compound, case, method, remark, initial-state O 1s binding-energy shift (relative to its element's mean in the defect-free film) [eV], initial-state O 1s binding-energy shift (relative to the same atom without the defect) [eV]
"In-Ga-Zn oxide (amorphous, 4:1:1 metal atomic ratio)", "O atom (bonded to 1 In and 2 Zn; 2.62 Å from the defect) at interstitial H (charge -1; as a hydroxyl; nearest metals Zn at 2.2 Å, In at 2.4 Å, In at 2.6 Å, Ga at 2.7 Å and Zn at 3.2 Å)", r²SCAN, "not checked against measurements; a learned potential made the glass; the structure isn't a minimum in HSE06; metals trap two of the electrons, and in HSE06 such forms are almost never as stable as charge +1; includes a lasting rearrangement of the glass; without the cell's charged background, about 0.2 eV higher per unit of positive charge; with the core hole its sign may differ", -0.48, -0.16